Calculated properties

Formula; Symmetry; System; Functional; Separation of the neighboring molybdenum atoms pulled apart most under tensile loading to 0% strain [angstrom]; Separation of the neighboring molybdenum atoms pulled apart most under tensile loading to 1% strain [angstrom]; Separation of the neighboring molybdenum atoms pulled apart most under tensile loading to 2.5% strain [angstrom]; Separation of the neighboring molybdenum atoms pulled apart most under tensile loading to 5% strain [angstrom]; Separation of the neighboring molybdenum atoms pulled apart most under tensile loading to 7.5% strain [angstrom]; Separation of the neighboring molybdenum atoms pulled apart most under tensile loading to 10% strain [angstrom]
Mo; Im3̄m, cubic; ordered alloy with Ir on 1 of 16 Mo sites, uncharged Mo₁₅Ir ordered cell, symmetry Pm-3m, pulled along [100] under uniaxial stress; r2SCAN meta-GGA; 3.183; 3.217; 3.268; 3.353; 3.441; 3.534